La3AgGeS7 [P63]
functional: r²SCAN
rms displacement at 298 K (Ag, c): 0.137 Å
rms displacement at 298 K (Ag, perpendicular to c): 0.099 Å
rms displacement at 298 K (La, c): 0.089 Å
rms displacement at 298 K (La, perpendicular to c): 0.087 Å
rms displacement at 298 K (Ge, c): 0.076 Å
rms displacement at 298 K (Ge, perpendicular to c): 0.090 Å

iron chromium fluoride (FeCrF6) [R-3], for T = 300 K
functional: r2SCAN+U
cubic forces at classical thermal displacements percent of harmonic: 18
four phonon percent of heat carrying phonons scattering: 8
tunnelling percent of conductivity: 4